r2SCAN+SOC run on Ca2Cu2AsSb [P-6m2], neutral As vacancy, 24-atom cell, from the pure elements finished: ΔEf = 4.01 eV
rVV10 run on TaMo3Se7Te [P3m1], neutral vacancy on the molybdenum sublattice (site 1 of 3), 36-atom cell, from the pure elements finished: ΔEf = 3.35 eV
r2SCAN+rVV10 run on Sr2CuNi3Sb4 [P-4m2], neutral Ni vacancy (5-fold site), 30-atom cell, from the pure elements (remark: doubtful: it includes the strain energy of another functional's geometry) finished: ΔEf = 0.50 eV
DFT (PBEsol) run on Ag2In [Pnma], neutral interstitial carbon atom, 24-atom cell, Ag-rich finished: ΔEf = 3.74 eV
HSE06 hybrid DFT run on Mo2Se3Te [R3m], neutral Mo-on-Te antisite, 24-atom cell, from the pure elements (remark: doubtful: it includes the strain energy of another functional's geometry) finished: ΔEf = 4.07 eV
HSE06 hybrid DFT run on MgAu8Ga2 [P-1], neutral gallium self-interstitial, 33-atom cell, from the pure elements (remark: doubtful: it includes the strain energy of another functional's geometry) finished: ΔEf = 1.05 eV
r2SCAN-L run on Sc10Sn3Sb3 [P-62m], neutral vacancy on the tin sublattice, 32-atom cell, from the pure elements (remark: doubtful: it includes the strain energy of another functional's geometry) finished: ΔEf = 3.36 eV
HSE06 hybrid DFT run on Ca3Pd7Ag2 [C2/m], neutral Ca vacancy (16-fold site), 36-atom cell, from the pure elements (remark: doubtful: it includes the strain energy of another functional's geometry) finished: ΔEf = 3.12 eV
r2SCAN meta-GGA run on MgIn2GeO6 [R3], neutral indium-on-magnesium antisite defect, 40-atom cell, from the pure elements finished: ΔEf = 4.32 eV
r2SCAN+SOC run on HfZr2NbZn8 [Cm], neutral vacancy on the zirconium sublattice (next to 1 Nb, 12 Zn and 3 Zr), 36-atom cell, from the pure elements (remark: doubtful: it includes the strain energy of another functional's geometry) finished: ΔEf = 1.86 eV
SevenNet-0 (machine-learned potential) run on Pt2Cu3Al2 [R3m], neutral vacancy on the aluminum sublattice (next to 6 Al, 3 Cu and 3 Pt), 28-atom cell, from the pure elements finished: ΔEf = 1.15 eV
HSE06 hybrid DFT run on Pd14SnSb [P4/mmm], neutral tin-on-palladium antisite defect (site 4 of 5), 32-atom cell, from the pure elements (remark: doubtful: it includes the strain energy of another functional's geometry) finished: ΔEf = -2.72 eV
r2SCAN meta-GGA run on V3Ir4Al8 [Pm-3m], neutral V vacancy, 30-atom cell, from the pure elements finished: ΔEf = 0.71 eV
BLYP run on Sc4Ga2CN [P-3m1], neutral gallium-on-scandium antisite defect (next to 3 C), 32-atom cell, from the pure elements (remark: doubtful: it includes the strain energy of another functional's geometry) finished: ΔEf = 2.00 eV
r2SCAN meta-GGA run on In7P5Sb2 [R3m], neutral vacancy on the phosphorus sublattice (site 4 of 5), 42-atom cell, from the pure elements (remark: doubtful) finished: ΔEf = 2.68 eV
DFT (PBEsol) run on ordered PbSe0.5Te0.5 [P4/nmm], neutral lead-on-selenium antisite defect, 32-atom cell, from the pure elements (remark: doubtful) finished: ΔEf = 2.51 eV
rev-vdW-DF2 run on Si6CGe5 [Pm], neutral carbon self-interstitial, 24-atom cell, from the pure elements finished: ΔEf = 0.81 eV
r2SCAN meta-GGA run on ruthenium(III) bromide [P6_3/mcm], neutral vacancy on the bromine sublattice, 24-atom cell, Ru-rich (remark: doubtful: it includes the strain energy of another functional's geometry) finished: ΔEf = 1.38 eV
DFT (PBEsol) run on Y2GaSnGe [P2_1/m], neutral vacancy on the gallium sublattice, 30-atom cell, from the pure elements finished: ΔEf = 1.18 eV
PET-OMat-S (machine-learned potential) run on Mg3MnN3 [P3], neutral magnesium-on-manganese antisite defect, 42-atom cell, from the pure elements finished: ΔEf = 0.74 eV
MACE-MPA-0+D3(BJ) (machine-learned potential) run on Sc2In3GaN6 [C2/m], neutral vacancy on the nitrogen sublattice (next to 4 In and 2 Sc), 36-atom cell, from the pure elements finished: ΔEf = 1.57 eV
DFT (PBEsol) run on Mg14InBi [P-6m2], neutral Mg vacancy (next to 1 Bi, 1 In and 10 Mg), 48-atom cell, from the pure elements finished: ΔEf = 0.61 eV
rev-vdW-DF2 run on La2YPt4Ga3 [C222], neutral Pt vacancy (site 3 of 3), 30-atom cell, from the pure elements (remark: doubtful: it includes the strain energy of another functional's geometry) finished: ΔEf = 2.32 eV
HSE06 hybrid DFT run on Mg2ScAu4Al [R-3m], neutral gold-on-aluminum antisite defect, 32-atom cell, from the pure elements (remark: doubtful: it includes the strain energy of another functional's geometry) finished: ΔEf = 0.44 eV